Computed values

[DFT-r2SCAN] LaAgOTe [P4/nmm, tetragonal]: average QTAIM atomic volume of Ag = 20.2 Å3, average QTAIM atomic volume of La = 20.4 Å3, average QTAIM atomic volume of O = 13.8 Å3, average QTAIM atomic volume of Te = 35.2 Å3